compound & space group & case & theory & result & observed \\
\hline
BiSr₂BaIBr₂ & P4/mmm, No. 123 & - & HSE06 & computed lowest direct bandgap 1.50 eV; computed Eg^SOC 1.17 eV; D_calc 4.47 g/cm³; energy relative to competing phases 55 meV atom⁻¹ & - \\
GaInN₂ & Pna2₁, No. 33 & - & r²SCAN+rVV10 & D_calc 6.68 g/cm³; energy relative to competing phases 14 meV atom⁻¹; cohesive energy Ec 4.24 eV atom⁻¹ & - \\
Nb3Sb & Pm-3n & (210) surface & r2SCAN & E_surf 2.2 J/m^2 & - \\
YGdRb₂O₄ & P2/m, No. 10 & - & r²SCAN+rVV10 & incompressibility 89 GPa & - \\
Cd₇B₂F₈S₆ & P1, No. 1 & (001) face & r²SCAN+rVV10 & E_surf 0.1 J/m^2 & - \\
hardystonite (ZnCa₂Si₂O₇) & - & - & HSE06 & computed bandgap energy 5.9 eV & - \\
olivine-type cadmium orthogermanate & Pnma, No. 62 & - & the study of doping limits (r²SCAN, against HSE06's band edges) & n-type doping limit below the CBM -1.27 eV & - \\
titanium(IV) oxide (TiO₂) & Pbcn, No. 60 & - & r2SCAN & mean surface energy of the equilibrium morphology 0.83 J/m^2; percentage area of the main crystallographic form in the equilibrium habit 49 %; flatness of the Wulff polyhedron 1.2; crystal elongation from the Wulff construction 1.18; sphericity of the Wulff shape 0.92; formation energy at a particle size of 5 nm -3.204 eV atom⁻¹ & TiO2 (rutile, P42/mnm): mean surface energy = 2.2 J/m² (surface enthalpy) \\